Calculated properties

At the optB88-vdW//rev-vdW-DF2 level, Si(CH3)(OH)* → SiCH3* + OH* on Ru(0001) (remark: the same calculation in rev-vdW-DF2 missed its lab check) shows an Ea from the adsorbed reactant of 0.72 eV. At the r2SCAN+rVV10//rev-vdW-DF2 level, the surface reaction RhCl₂_ads → RhCl_ads + Cl_ads on Rh(211) with 5.6 × 10¹⁴ cm⁻² of preadsorbed CO (surface cell area 1.07 nm²) (remark: the same calculation in rev-vdW-DF2 missed its lab check on clean surfaces' barriers; the slab's lower magnetic state isn't used) shows an Ea from the adsorbed reactant of 0.35 eV, a reverse barrier referenced to the products adsorbed separately of 0.39 eV and a transition-state energy relative to that on the clean surface, both referenced to the gas phase of 0.77 eV. At the RPBE//rev-vdW-DF2 level, the reaction Ti(N(CH3)2)2(NH3)(Cp)* → Ti(N(CH3)2)2(Cp)* + NH3* on N/Ti-terminated TiN(100) shows an Ea from the adsorbed reactant of 0.31 eV. According to RPBE//rev-vdW-DF2, CH₃NHCH₂CH(a) → CH₃NCH₂CH(a) + H(a) on NiSi(111)-Ni/Si (remark: the surface itself rearranges; the barrier may be far too high, as the path may not begin at the reactant's lowest pose) has an Ea from the adsorbed reactant of 1.03 eV. According to rev-vdW-DF2, the elementary step cyclo[CCHCHCHCH]* → cyclo[CCCHCHCH]* + H* on the Al/Rh-terminated RhAl(110) surface (remark: this method missed its lab check) has an Ea from the adsorbed reactant of 0.58 eV. According to r2SCAN+rVV10//rev-vdW-DF2, SiI₄(ads) → SiI₃(ads) + I(ads) on Si-terminated NbSi₂(10-12) (remark: the same calculation in rev-vdW-DF2 missed its lab check; it probably has a faster way to split) has an Ea from the adsorbed reactant of 0.32 eV and a transition-state energy relative to the gas-phase reactant of -0.54 eV. At the RPBE//rev-vdW-DF2 level, the decomposition of surface-bound AlHCl₂ to surface-bound AlHCl and chlorine adatom on Cu(111) shows an Ea from the adsorbed reactant of 0.45 eV and a transition-state energy relative to the gas-phase reactant of -0.18 eV. According to optB88-vdW//rev-vdW-DF2, the reaction Mo(NH3)Cl4* → Mo(HCl)(NH2)Cl3* on Mo/N-terminated β-Mo2N(001) (remark: the same calculation in rev-vdW-DF2 missed its lab check) has an Ea from the adsorbed reactant of 1.42 eV. At the r2SCAN+rVV10//rev-vdW-DF2 level, the reaction CH3CHCH2* → CH3CHCH* + H* on Mo(321) (remark: the same calculation in rev-vdW-DF2 missed its lab check) shows an Ea from the adsorbed reactant of 0.74 eV and a transition-state energy relative to the gas-phase reactant of -1.31 eV. According to optB88-vdW//rev-vdW-DF2, the decomposition of surface-bound SiF₃CH₃ to surface-bound SiF₂CH₃ and fluorine adatom on Ir(111) (remark: the same calculation in rev-vdW-DF2 missed its lab check) has an Ea from the adsorbed reactant of 1.13 eV and a transition-state energy relative to the gas-phase reactant of 0.74 eV. At the RPBE//rev-vdW-DF2 level, the reaction cyclo[CH(SiCl)CHCHCHCH]* → (Cp)* + SiCl* on Si-terminated IrSi(011) (axes b < a < c) shows an Ea from the adsorbed reactant of 0.59 eV. According to r2SCAN+rVV10//rev-vdW-DF2, the reaction CH2CO* → CHCO* + H* on Pt(111) (remark: the same calculation in rev-vdW-DF2 missed its lab check) has an Ea from the adsorbed reactant of 0.64 eV and a transition-state energy relative to the gas-phase reactant of -1.47 eV. According to optB88-vdW//rev-vdW-DF2, ligand detachment on Al-terminated RuAl(100) (Al(CH₃CH(CH₂)CH₃) → Al + CH₃CH(CH₂)CH₃, all species adsorbed) (remark: the same calculation in rev-vdW-DF2 missed its lab check) has an Ea from the adsorbed reactant of 0.05 eV. According to r2SCAN+rVV10//rev-vdW-DF2, the reaction TaNCl2* → TaCl2* + N* on N-terminated ε-TaN(10-11) (remark: the same calculation in rev-vdW-DF2 missed its lab check; the saddle has no imaginary mode on a rigid slab) has an Ea from the adsorbed reactant of 1.77 eV. At the RPBE//rev-vdW-DF2 level, the decomposition of adsorbed CHCHCHCHCH to adsorbed CHCHCHCCH and adsorbed H on the silicon-terminated (10-11) face of hexagonal MoSi₂ shows an Ea from the adsorbed reactant of 1.04 eV. According to rev-vdW-DF2, SiH₂SiH₂(ads) → 2 SiH₂(ads) on Mo₃Si(110) with Si termination (remark: this method missed its lab check; a lower path, on which other bonds change too, may exist) has an Ea from the adsorbed reactant of 0.71 eV. According to r2SCAN+rVV10//rev-vdW-DF2, Si₂H₆* → SiH₃SiH₂* + H* on Si-terminated C54-TiSi₂(111) with 10.3 Cl/nm² preadsorbed (surface cell area 1.36 nm²) (remark: the same calculation in rev-vdW-DF2 missed its lab check on clean surfaces' barriers; the surface itself rearranges; the layer rearranges into a lower form than its reference; an adsorbed state may be short-lived; it may split as it lands; the layer has a lower arrangement that the search missed; the barrier may be too high, as the path starts above the reactants' lowest state; counts from the reactant's rearranged layer; the top may be too high, as its layer is in a higher form than the reactant's; may include a further rebuilding of the surface) has an Ea from the adsorbed reactant of 1.64 eV. At the optB88-vdW//rev-vdW-DF2 level, Al(CH₃CH(CH₂)CH₃)F* → AlF* + CH₃CH(CH₂)CH₃* on the Al-terminated Al₃Ta(110) surface (remark: the same calculation in rev-vdW-DF2 missed its lab check; the saddle has no imaginary mode on a rigid slab) shows an Ea from the adsorbed reactant of 0.85 eV. According to r2SCAN+rVV10//rev-vdW-DF2, the reaction SiH2N(C(CH3)(NCH3))(CH3)* → Me-amd* + SiH2* on Sc/Si-terminated ScSi(010) (axes c < a < b) (Me-amd: N,N'-dimethylacetamidinate) (remark: the same calculation in rev-vdW-DF2 missed its lab check; the program warned about an electronic state) has an Ea from the adsorbed reactant of 0.05 eV. According to r2SCAN+rVV10//rev-vdW-DF2, the surface reaction CH₂* → CH* + H* on the Si-terminated MnP-type RhSi(011) surface (axes b < a < c) (remark: the same calculation in rev-vdW-DF2 missed its lab check) has an Ea from the adsorbed reactant of 1.40 eV. According to r2SCAN+rVV10//rev-vdW-DF2, N(CH₃)₂(a) → CH₃NCH₂(a) + H(a) on CoAl(110)-Al/Co (remark: the same calculation in rev-vdW-DF2 missed its lab check; the slab's lower magnetic state isn't used) has an Ea from the adsorbed reactant of 0.29 eV. According to optB88-vdW//rev-vdW-DF2, CO₂(ads) → CO(ads) + O(ads) on Si-terminated NiSi₂(111) (remark: the same calculation in rev-vdW-DF2 missed its lab check) has an Ea from the adsorbed reactant of 0.58 eV and a transition-state energy relative to the gas-phase reactant of 0.28 eV. According to optB88-vdW//rev-vdW-DF2, CNH₂* dissociation to CNH* + H* on the (110) face of the γ phase of TiAl, Al-terminated (remark: the same calculation in rev-vdW-DF2 missed its lab check) has an Ea from the adsorbed reactant of 1.21 eV. According to optB88-vdW//rev-vdW-DF2, the reaction Pt(CH3)(Cp)* → Pt(CH3)* + (Cp)* on Si-terminated PtSi(011) (axes b < a < c) (remark: the same calculation in rev-vdW-DF2 missed its lab check; the surface itself rearranges) has an Ea from the adsorbed reactant of 0.44 eV.